First-principles data

[r2SCAN meta-GGA] amorphous oxide of Ga and Zn in the atomic ratio 5:1, Ga atom (bonded to 4 O; to 5 O without the defect; 3.74 Å from the defect) at an O vacancy holding one H (charge +1; as H on metal; the missing O was bonded to 3 Ga; nearest metals Ga at 1.8 Å, Ga at 2.3 Å, Ga at 3.1 Å, Zn at 3.1 Å and Ga at 3.5 Å) (remark: such values missed their lab check; a learned potential made the glass): quadrupole coupling C_Q of ⁷¹Ga = 22.8 MHz, field-gradient asymmetry η = 0.75
[r2SCAN meta-GGA] amorphous In-Ga oxide (In:Ga = 1:5), Ga atom (bonded to 5 O at 1.88 to 2.14 Å), defect-free, quenched sample 8 (remark: such values missed their lab check; a learned potential made the glass): quadrupole coupling C_Q of ⁷¹Ga = -15.3 MHz, field-gradient asymmetry η = 0.45
[LAK on r²SCAN geometries] amorphous oxide of In and Ga in the atomic ratio 1:2, Ga atom (bonded to 6 O; to 5 O without the defect; 3.88 Å from the defect) at an O vacancy holding one H (charge -1; as H on metal; the missing O was bonded to 3 In and 1 Ga; nearest metals Ga at 1.8 Å, In at 2.2 Å, In at 2.4 Å, In at 2.7 Å and Ga at 2.8 Å) (remark: such values missed their lab check; a learned potential made the glass; metals trap two of the electrons, and in HSE06 such forms are almost never as stable as charge +1; includes a lasting rearrangement of the glass): quadrupole coupling C_Q of ⁷¹Ga = -10.7 MHz
[HSE06 on r²SCAN geometries] amorphous Ga2O3 (a-Ga2O3), Ga atom (bonded to 4 O at 1.82 to 1.87 Å) (the lower in coupling of 2 such), undefected host, quenched structure no. 8 (remark: such values missed their lab check; a learned potential made the glass): quadrupole coupling C_Q of ⁷¹Ga = -16.6 MHz
[HSE06 on r²SCAN geometries] amorphous oxide of Ga and Zn in the atomic ratio 2:1, Ga atom (bonded to 4 O; 3.89 Å from the defect) at interstitial H (charge +1; as a hydroxyl; nearest metals Ga at 2.2 Å, Ga at 2.4 Å, Ga at 2.6 Å, Ga at 3.1 Å and Zn at 3.3 Å) (remark: such values missed their lab check; a learned potential made the glass): quadrupole coupling C_Q of ⁷¹Ga = 21.4 MHz